When cubic Dy2Ge2O7 (dysprosium pyrogermanate) in #227 is calculated with r²SCAN, the density is 7.95 g/cm^3 and the formation energy with respect to competing phases is -49 meV/atom.
When rhombohedral YLuSbS in #160 is calculated with rev-vdW-DF2, the density is 7.21 g/cm^3, the formation energy with respect to competing phases is 49 meV/atom and the Fermi-level density of states is 0.41 per eV per atom.
When orthorhombic WSr2O5 in #19 is calculated with r2SCAN+U, the density is 6.60 g/cm^3.
When orthorhombic Mn3Te in #63 is calculated with r²SCAN, the density is 6.64 g/cm^3, the formation energy with respect to competing phases is 179 meV/atom, the cohesive energy is 3.11 eV/atom and the Fermi-level density of states is 0.39 per eV per atom.
When monoclinic Po3Se4 in #13 is calculated with r2SCAN+rVV10, the density is 7.58 g/cm^3, the cohesive energy is 2.57 eV/atom and the Fermi-level density of states is 0.418 per eV per atom.
We ran r²SCAN on cubic GaZn2Cu in #225 and found that its density is 7.79 g/cm^3, its cohesive energy is 2.30 eV/atom and its Fermi-level density of states is 0.327 per eV per atom.
We ran r²SCAN on cubic Be3Zn4Si3O13 in #218 and found that its density is 3.88 g/cm^3, its formation energy with respect to competing phases is 20 meV/atom and its cohesive energy is 5.50 eV/atom.
When triclinic Ta3Cu4AgO12 in #2 is calculated with r2SCAN+U, the density is 8.40 g/cm^3 and the formation energy with respect to competing phases is 55 meV/atom.
We ran r2SCAN+rVV10 on KNbTe2 in P21/m and found that its density is 5.72 g/cm^3, its formation energy with respect to competing phases is 44 meV/atom, its cohesive energy is 3.96 eV/atom and its Fermi-level density of states is 0.25 per eV per atom.
We ran r2SCAN+rVV10 on half-Heusler NiTiGe in #216 and found that its density is 6.76 g/cm^3, its formation energy with respect to competing phases is -129 meV/atom and its cohesive energy is 5.39 eV/atom. Experiment gives NiTiGe (NiTiSi type, Pnma) a density of 7.11 g/cm³ (293 K, X-ray density, X-ray diffraction).
When rhombohedral SnAg4 in #166 is calculated with r2SCAN+rVV10, the density is 9.78 g/cm^3, the formation energy with respect to competing phases is 102 meV/atom, the cohesive energy is 3.13 eV/atom and the Fermi-level density of states is 0.28 per eV per atom. When SnAg4 (Mg type (hP2), P63/mmc) is measured, the density is 10 g/cm³.
We ran r2SCAN+U on K2BiNi3O8 in P21/c and found that its density is 4.97 g/cm^3 and its formation energy with respect to competing phases is 48 meV/atom.
We ran r²SCAN on rhombohedral CdKBr3 in #148 and found that its density is 3.84 g/cm^3, its formation energy with respect to competing phases is 35 meV/atom and its cohesive energy is 2.60 eV/atom.
We ran r2SCAN+rVV10 on tetragonal AlMnSi in #129 and found that its density is 5.13 g/cm^3, its formation energy with respect to competing phases is -57 meV/atom and its cohesive energy is 4.35 eV/atom.
We ran rev-vdW-DF2 on rhombohedral ZnCdS2 in #160 and found that its density is 4.47 g/cm^3 and its formation energy with respect to competing phases is 29 meV/atom.
We ran r²SCAN on orthorhombic Ti3O3N2 in #63 and found that its density is 3.99 g/cm^3, its formation energy with respect to competing phases is 14 meV/atom and its cohesive energy is 6.62 eV/atom.
When tetragonal SnZn2S2Cl4 in #115 is calculated with r2SCAN+rVV10, the density is 3.42 g/cm^3, the formation energy with respect to competing phases is 41 meV/atom and the cohesive energy is 3.11 eV/atom.
When alpha-AgGaO2 in R-3m is calculated with r2SCAN+rVV10, the density is 7.35 g/cm^3, the formation energy with respect to competing phases is -67 meV/atom and the cohesive energy is 4.44 eV/atom.
We ran r²SCAN on cubic PbPtNb6 in #210 and found that its density is 10.97 g/cm^3, its formation energy with respect to competing phases is 67 meV/atom, its cohesive energy is 6.07 eV/atom and its Fermi-level density of states is 1.08 per eV per atom.
We ran r²SCAN on monoclinic Pd3TeO6 in #12 and found that its density is 7.11 g/cm^3, its formation energy with respect to competing phases is 25 meV/atom and its cohesive energy is 3.86 eV/atom.
When rhombohedral AlSi2P in #160 is calculated with GGA-PBEsol, the density is 2.32 g/cm^3 and the formation energy with respect to competing phases is 71 meV/atom.
When orthorhombic Al3Sr in #63 is calculated with r²SCAN, the density is 2.91 g/cm^3, the formation energy with respect to competing phases is 9 meV/atom, the cohesive energy is 3.41 eV/atom and the Fermi-level density of states is 0.36 per eV per atom.
We ran r²SCAN on orthorhombic Rh3Bi3O11 in #31 and found that its density is 8.67 g/cm^3, its formation energy with respect to competing phases is 145 meV/atom, its cohesive energy is 4.16 eV/atom and its Fermi-level density of states is 0.23 per eV per atom.
When rhombohedral InZnAgF6 in #146 is calculated with r2SCAN+rVV10, the density is 5.30 g/cm^3, the formation energy with respect to competing phases is 41 meV/atom and the cohesive energy is 3.79 eV/atom.
When monoclinic V2La5O12 in #5 is calculated with r2SCAN+U, the density is 5.73 g/cm^3 and the formation energy with respect to competing phases is 26 meV/atom.
We ran r2SCAN+rVV10 on monoclinic Mo3Bi2Te3 in #12 and found that its density is 7.87 g/cm^3.
We ran r²SCAN on tetragonal TaHfSc2CN3 in #99 and found that its density is 9.24 g/cm^3, its formation energy with respect to competing phases is 36 meV/atom, its cohesive energy is 7.30 eV/atom and its Fermi-level density of states is 0.17 per eV per atom.
We ran r²SCAN on Ba2SrAg3Cu3Si3Te12 in P1 and found that its density is 5.47 g/cm^3, its formation energy with respect to competing phases is 25 meV/atom and its cohesive energy is 3.42 eV/atom.
We ran r²SCAN on orthorhombic MgLi3Ge5 in #38 and found that its density is 4.49 g/cm^3, its formation energy with respect to competing phases is 167 meV/atom, its cohesive energy is 2.96 eV/atom and its Fermi-level density of states is 0.28 per eV per atom.
We ran r²SCAN on Tc3H in R-3c and found that its density is 11.00 g/cm^3, its formation energy with respect to competing phases is 25 meV/atom, its cohesive energy is 5.32 eV/atom and its Fermi-level density of states is 0.64 per eV per atom.
We ran r²SCAN on RbAuAl2Te4 in P2/m and found that its density is 4.29 g/cm^3, its formation energy with respect to competing phases is 65 meV/atom and its cohesive energy is 3.18 eV/atom.
When Cu3TaTe3Se in R3m is calculated with r2SCAN+rVV10, the density is 6.95 g/cm^3, the formation energy with respect to competing phases is 2 meV/atom and the cohesive energy is 4.20 eV/atom.